Computed values

r2SCAN+D3(BJ) gives HfI₆Ru (P3̄1m, No. 162) (under biaxial strain of -1.5% in the (0001) plane) a lowest zone-center optical phonon frequency (negative if imaginary) of -45.29 cm⁻¹.
r2SCAN meta-GGA gives Al₂CuTi (I4̄m2, No. 119) a lowest zone-center optical phonon frequency (negative if imaginary) of 167.3 cm⁻¹.